| Crystal | Symmetry | Case | Functional | Remark | Result |
|---|---|---|---|---|---|
| monoclinic ZrO2 | P21/c | Al on Zr's site next to Ga on Zr's site, charge -1, spin 1/2, about C1 symmetry, nucleus: Al with 6 O at 1.88 to 2.04 Å, part of the defect, 1.94 Å from the atom with the most spin | DD-PBE0 on HSE06 geometries | this charge is never the stable one; the isotropic part lacks core polarization | ²⁷Al Fermi contact coupling A<sub>iso</sub> -23.1 MHz; axial part b of the aluminum-27 hyperfine interaction (A∥ = A<sub>iso</sub> + 2b) 1.06 MHz |
| Nb (niobium) | Im-3m, #229 | suspended (110)-oriented film, 0.7 nm in thickness,, 3 atomic layers, with 6.4 F atoms/nm² adsorbed in an ordered layer on the top face, 300 K, current along [1-1-1], by projection on atomic spheres | DFT-r2SCAN | - | fraction of the ballistic conductance carried by the adsorbed F atoms 0.8 %; fraction of the ballistic conductance carried by layer 1 from the top 33.4 %; fraction of the ballistic conductance carried by layer 2 from the top 22.6 %; fraction of the ballistic conductance carried by layer 3 from the top 43.3 % |
| cubic Y2O3 | Ia-3 | F on O's site next to a vacancy of O, charge 0, spin 1/2, about C1 symmetry, nucleus: Y with 6 O at 2.24 to 2.36 Å, 3.76 Å from the atom with the most spin | DFT-HSE06 | hardly checked against measurements for such a metal; the orbital term is left out, and may be large; the isotropic part lacks core polarization | smallest-magnitude principal value of the ⁸⁹Y hyperfine tensor -8.93 MHz; ⁸⁹Y HFC principal value (middle in magnitude) -9.96 MHz; ⁸⁹Y hyperfine A-tensor eigenvalue of largest magnitude -15.5 MHz |
| amorphous 3:2:1 indium-gallium-zinc oxide | - | O atom (bonded to 4 In; 3.88 Å from the defect) at an O vacancy with one H 2.8 Å away (charge -1; as H on metal; the missing O was bonded to 4 In; the metals nearest to the vacant site are In at 1.7 Å, In at 2.0 Å, In at 2.2 Å, In at 2.4 Å and Ga at 3.4 Å) | DFT-r2SCAN | not checked against measurements; a learned potential made the glass; it may ionize in a larger cell; metals trap two of the electrons, and in HSE06 such forms are almost never as stable as charge +1; without the cell's charged background, about 0.2 eV higher per unit of positive charge; with the core hole its sign may differ | initial-state O 1s binding energy relative to the average for oxygen in the defect-free film -0.12 eV; initial-state O 1s core-level binding energy shift relative to the same atom in the defect-free structure -0.12 eV |
| intermediate of the gas-phase reaction Ru(C2H5)Cp(CO)2 + SiH3OH → Ru(OSiH3)Cp(CO)2 + C2H6 | - | singlet, in which the incoming O or N is bound to a CO's carbon; second reactant: a molecular model of a lone silanol, in its smallest model; surface modeled: silica | r2SCAN-D4//ωB97X-D3(BJ) | not checked against measurements | ΔH_298 with respect to the isolated reactants 63.4 kJ mol⁻¹ |
| Si4O5N2 on Si(001) | - | O atom (bonded to 2 Si at 1.61 to 1.65 Å with an angle of 153°; 2.4 Å from the defect's centre; 0.3 Å into the amorphous Si4O5N2 from the interface) at interstitial H (charge -1; 1.0 Å into the Si from the interface) in a stack | PBEsol ΔSCF on HSE06 geometries | atoms' shifts narrowly missed their lab check; one small model of the interface; a bond of the stack has broken | O 1s CLS vs. the same atom with the defect absent -0.36 eV; initial-state component of the O 1s CLS vs. the same atom in the defect-free cell -0.35 eV; final-state (screening) contribution to the O 1s binding energy shift relative to the same atom in the defect-free structure -0.01 eV |
| 2H-molybdenum disulphide | P6<sub>3</sub>/mmc, #194 | Cl<sub>S</sub> center, net spin 0 μB at charge +1 and 1 μB at charge 0 | HISS | such values missed their lab check | vertical emission energy for radiative electron capture at charge state +1 0.44 eV; vertical excitation energy from the defect level to the CBM, initial charge state 0 0.89 eV; vertical optical emission energy, defect to valence band, charge 0 before capture 0.43 eV; vertical photoionization energy for hole emission from charge state +1 0.89 eV |
| amorphous Ga-Zn oxide (Ga:Zn = 1:2) | - | Zn atom (bonded to 4 O; 2.70 Å from the defect) at interstitial H (charge -1; as a hydroxyl; nearest metals Zn at 2.5 Å, Zn at 2.6 Å, Ga at 2.7 Å, Zn at 2.7 Å and Ga at 2.7 Å) | HSE06 on r2SCAN geometries | such values missed their lab check; a learned potential made the glass; metals trap two of the electrons, and in HSE06 such forms are almost never as stable as charge +1; includes a lasting rearrangement of the glass | C_Q(⁶⁷Zn) 28.9 MHz |
| inward transport of atomic nitrogen at the silicon-terminated (112) facet of WSi<sub>2</sub> in its tetragonal form | - | the most weakly bound atom of an adsorbed layer of 9.7 N atoms/nm² (8 per cell), with the others left on the surface, from its most stable site up to 2.15 Å deep to that 2.15 to 4.3 Å deep | rev-vdW-DF2 | not checked against measurements; the layer reconstructs the surface, and other reconstructions may be lower | overall energy barrier without zero-point correction 3.03 eV; change in the energy barrier on including zero-point energy -0.02 eV; pre-exponential factor k<sub>0</sub> of the rate coefficient at 300 °C 7.7e+12 s⁻¹ |
| Ta<sub>2</sub>C (tantalum hemicarbide) | P-3m1, #164 | cadmium impurity atoms dissolved, rich limits set by the pure elements or spontaneous vacancies, ignoring other compounds | DFT-r2SCAN | not checked against measurements | equilibrium E<sub>a</sub> for interstitial diffusion from the ground-state site, Ta-rich 8.62 eV; equilibrium E<sub>a</sub> for interstitial diffusion from the ground-state site, C-rich 9.72 eV |
| gaseous BHF | - | name: fluorohydridoboron | G0W0@ωB97X-D3(BJ)//ωB97X-D3(BJ) | not checked against measurements | binding energy of occupied level 1, counted from the highest, with levels of like energy grouped 9.3 eV; binding energy of occupied level 2, counted from the highest, with levels of like energy grouped 15.0 eV; binding energy of occupied level 3, counted from the highest, with levels of like energy grouped 15.9 eV; binding energy of occupied level 4, counted from the highest, with levels of like energy grouped 17.3 eV; binding energy of occupied level 5, counted from the highest, with levels of like energy grouped 17.3 eV; binding energy of occupied level 6, counted from the highest, with levels of like energy grouped 17.9 eV |
| cubic boron arsenide | - | As<sub>B</sub>–C<sub>As</sub> center, charge -1, C3v symmetry, local vibrational mode: the 2nd highest of 4, mostly of atoms other than the defect's C, 2-fold degenerate, in a phonon gap | DFT-r2SCAN | its lab check passed, but had no case like this; the cell may be too small; may depend on the cell's size and k-points | wave number within the harmonic approximation 575 cm-1 |